Within PW91, yttrium orthoaluminate [Pnma, orthorhombic] (remark: doubtful: it includes the strain energy of another functional's geometry) is found to have a total energy with respect to the Pm-3m structure of -133.0 meV/atom.
Within MACE-MPA-0 (machine-learned potential), STO [P4mm, tetragonal] is found to have a total energy with respect to the Pm-3m structure of -1.31 meV/atom.
Within LAK, PZO [P4mm, tetragonal] (remark: doubtful: it includes the strain energy of another functional's geometry) is found to have a total energy with respect to the Pm-3m structure of -45.02 meV/atom.
Within DFT (LDA), cubic PTO [Pm-3m, cubic] (Pmmm prior to relaxation) is found to have a total energy with respect to the Pm-3m structure of 0.00 meV/atom.
orthorhombic BTO was studied in PBEsol+U (remark: doubtful), where its total energy with respect to the Pm-3m structure equals 0.02 meV/atom.